First-principles data

compound & symmetry & case & theory & calculated band gap [eV] \\
\hline
Fe₇Ir & I4/mmm & (100) facet, 6.0 Å thick & HSE & 0.00 \\